Computed values

r2SCAN predicts that hexagonal LaFeAl9 (P63/mmc) has an imaginary part of the interband dielectric function at 3 eV of 18 and an imaginary part of the interband dielectric function at 5 eV of 7.0.
r2SCAN predicts that rhombohedral Cu2MgSn3S8 (R-3m) has a V_zz at the Cu nucleus of 0.47 ×10²¹ V/m², an EFG asymmetry parameter η at the Cu site of 0.00, an unsigned quadrupole coupling constant (QCC) of Cu of 2.52 MHz, a highest NQR transition frequency for Cu of 1.26 MHz, a V_zz at the Mg nucleus of 0.011 ×10²¹ V/m² and an EFG asymmetry parameter η at the Mg site of 0.00.
r2SCAN predicts that hexagonal La3Si5 (P-62c) has a nearest-neighbour Si–Si distance of 2.37 Å and a shortest La–Si distance of 3.17 Å.
r²SCAN+rVV10 gives triclinic C10H7Br3N2O (P-1) a m*_h (16° off [1−10]) of 5.5 m_0, a m*_h (19° off [110]) of 8.7 m_0 and a hole effective mass at 4° from the normal to the ab plane of 35 m_0.
r²SCAN shifted to the HSE06 gap + spin-orbit coupling gives tetragonal K5IBr4 (I4/mmm) a direct-transition absorption onset at α = 1 × 10⁴ cm⁻¹ of 5.15 eV, a calculated offset of the absorption onset above the band gap of 0.33 eV, a direct-transition absorption onset at α = 10 × 10⁴ cm⁻¹ of 6.16 eV, a direct contribution to the absorption coefficient at 589 nm of 0.00 per μm and a maximum theoretical PV efficiency for a 0.5-micrometer-thick absorber (direct absorption only) of 0.0 %.
r2SCAN predicts that trigonal La2YS3 (P-3m1) has an imaginary part of the interband dielectric function at 0.5 eV of 20, an imaginary part of the interband dielectric function at 0.75 eV of 6.4, an imaginary part of the interband dielectric function at 1 eV of 3.3, an imaginary part of the interband dielectric function at 1.25 eV of 2.1, an imaginary part of the interband dielectric function at 1.5 eV of 1.8 and an imaginary part of the interband dielectric function at 2 eV of 1.9.
r²SCAN+rVV10 shifted to the HSE06 gap gives orthorhombic C15H11NS (Cmc21) a direct-transition absorption onset at α = 1 × 10⁴ cm⁻¹ of 3.61 eV, a calculated offset of the absorption onset above the band gap of 0.33 eV, a direct-transition absorption onset at α = 10 × 10⁴ cm⁻¹ of 3.69 eV, a direct contribution to the absorption coefficient at 589 nm of 0.00 per μm and a maximum theoretical PV efficiency for a 0.5-micrometer-thick absorber (direct absorption only) of 0.9 %.
r²SCAN+U+rVV10 predicts that monoclinic C6H10CoO6 (C2/c) has a 2p-projected electron count per O site in the occupied bands of 4.7 and a mean energy of the filled oxygen 2p states measured from the valence band edge of -3.83 eV.
r2SCAN predicts that orthorhombic Zr2CoP (Amm2) has a largest sphere-integrated spin magnetic moment of 1.31 μB.
r²SCAN+rVV10 predicts that tetragonal Li2AgAuI4 (I-42m) has a conduction-band density-of-states effective mass of 0.27 m_0, a N_C (300 K) of 3.6e+18 cm^-3, an energy offset of the second conduction band from the first of 1.72 eV, an effective hole mass of 1.1 m_0, a hole density-of-states effective mass of 1.9 m_0 and an effective density of states at the valence band edge at room temperature of 6.7e+19 cm^-3.
r²SCAN shifted to the HSE06 gap + spin-orbit coupling predicts that tetragonal PaI4Cl (I4/m) has a calculated offset of the absorption onset above the band gap of 0.19 eV, a direct-transition absorption onset at α = 10 × 10⁴ cm⁻¹ of 2.68 eV, a direct contribution to the absorption coefficient at 589 nm of 0.00 per μm and a maximum theoretical PV efficiency for a 0.5-micrometer-thick absorber (direct absorption only) of 16.3 %.
r2SCAN predicts that the 237Np Mössbauer effect in monoclinic La2NpO6 (C2/m) has a δ(Np) relative to NpAl2 of -50 mm/s.
r²SCAN+U predicts that monoclinic Ni2F5 (C2/m) has an imaginary part of the interband dielectric function at 3 eV of 0.84 and an imaginary part of the interband dielectric function at 5 eV of 0.94.
r²SCAN+rVV10 shifted to the HSE06 gap predicts that Rb2Nd2PaSe6 (C2/m) (remark: 4f levels left out) has a calculated offset of the absorption onset above the band gap of 0.06 eV, a direct-transition absorption onset at α = 10 × 10⁴ cm⁻¹ of 4.25 eV, a direct contribution to the absorption coefficient at 589 nm of 1.3 per μm and a maximum theoretical PV efficiency for a 0.5-micrometer-thick absorber (direct absorption only) of 15.6 %.
r2SCAN predicts that tetragonal TaV4Mo5 (P4/mmm) has a shortest V–Mo distance of 2.65 Å and a shortest Ta–Mo distance of 2.75 Å.
r²SCAN+rVV10 predicts that monoclinic K3Mn2S4 (C2/c) has a plasma energy of 0.78 eV, a root-mean-square Fermi velocity of 2.03 ×10⁵ m/s, a ρ_0 × λ of 184 ×10⁻¹⁶ Ω m², a lowest plasma frequency ω_p of 0.21 eV, a max. plasma freq. of 1.31 eV and a resistivity × MFP along the best axis of 67.8 ×10⁻¹⁶ Ω m².
r2SCAN gives La6SnBi (P4/mmm) an average Bader volume of La of 29.1 Å^3, an average Bader volume of Sn of 41.4 Å^3 and an average Bader volume of Bi of 42.6 Å^3.
r²SCAN+rVV10 predicts that rhombohedral Bi3Se4 (R-3m) has a ρλ product along the least favorable axis of 55.8 ×10⁻¹⁶ Ω m².
r2SCAN predicts that monoclinic KCuP2O6 (C2/c) has an effective mass of electrons of 0.67 m_0.
r2SCAN predicts that Cs2Cd3F8 (C2/m) has a m_h* (∥ c) of 3.8 m_0 and a m*_h,b of 18 m_0.
r²SCAN+rVV10 gives triclinic CN5S5O3F (P-1) an average Bader volume of C of 4.0 Å^3, an average Bader volume of N of 14.6 Å^3, an average Bader volume of S of 15.5 Å^3, an average Bader volume of O of 17.4 Å^3 and an average Bader volume of F of 14.9 Å^3.
r²SCAN+rVV10 gives Sc6Bi5Sb (C2/m) a mean Bader charge on scandium atoms of 1.55 e, a mean Bader charge on bismuth atoms of -1.53 e and a mean Bader charge on antimony atoms of -1.66 e.
r2SCAN gives Sr2P4O12·6H2O (P-1) an elastic stiffness C44 of 21.7 GPa, an elastic stiffness C55 of 21.4 GPa, an elastic stiffness C66 of 22.7 GPa, an elastic stiffness C14 of 1.0 GPa, an elastic stiffness C15 of -4.5 GPa and an elastic stiffness C16 of 2.9 GPa.
r2SCAN gives orthorhombic Hf2Mn5B4 (Fmmm) a ρλ product along the least favorable axis of 34.1 ×10⁻¹⁶ Ω m².
r2SCAN predicts that monoclinic Ca2La3Pt2 (C2/m) has a plasma energy of 2.33 eV, a root-mean-square Fermi velocity of 3.19 ×10⁵ m/s, a ρ_0 × λ of 31.4 ×10⁻¹⁶ Ω m², a lowest plasma frequency ω_p of 1.75 eV, a max. plasma freq. of 2.98 eV and a resistivity × MFP along the best axis of 21.4 ×10⁻¹⁶ Ω m².
r2SCAN gives rhombohedral Ra2AcSbO6 (R-3) a conduction-band density-of-states effective mass of 0.32 m_0, a N_C (300 K) of 4.6e+18 cm^-3, an energy offset of the second conduction band from the first of 1.22 eV, an effective hole mass of 5.5 m_0, a hole density-of-states effective mass of 20 m_0 and an effective density of states at the valence band edge at room temperature of 2.3e+21 cm^-3.
r2SCAN gives orthorhombic Nb12NiIn3 (Pmmm) a V_zz at the Ni nucleus of 0.54 ×10²¹ V/m², an EFG asymmetry parameter η at the Ni site of 0.76, an unsigned quadrupole coupling constant (QCC) of Ni of 2.11 MHz and a highest NQR transition frequency for Ni of 1.15 MHz.
r2SCAN predicts that trigonal Ba3CaSn2O6 (P-3m1) has a rate of change of the band gap with pressure of -3.7 meV/GPa, a calculated change in band gap per unit volumetric strain of 0.25 eV, a calculated V(∂E_g^dir/∂V) of 0.59 eV and a B of 67.2 GPa.
r2SCAN predicts that orthorhombic RuPd3As2 (Ibam) has an average Bader volume of Ru of 14.4 Å^3, an average Bader volume of Pd of 16.8 Å^3 and an average Bader volume of As of 15.2 Å^3.
r²SCAN+U+rVV10 predicts that monoclinic Cu3CdCl8 (C2/m) has a total magnetic moment per atom of 0.00 μB/atom.
r²SCAN shifted to the HSE06 gap gives monoclinic BaWN3 (P2) a calculated offset of the absorption onset above the band gap of 0.37 eV, a direct-transition absorption onset at α = 10 × 10⁴ cm⁻¹ of 2.20 eV, a direct contribution to the absorption coefficient at 589 nm of 0.71 per μm and a maximum theoretical PV efficiency for a 0.5-micrometer-thick absorber (direct absorption only) of 16.1 %.
r2SCAN gives NaZnGaF6 (P-31c) a 2p-projected electron count per F site in the occupied bands of 5.7 and a mean energy of the filled fluorine 2p states measured from the valence band edge of -2.15 eV.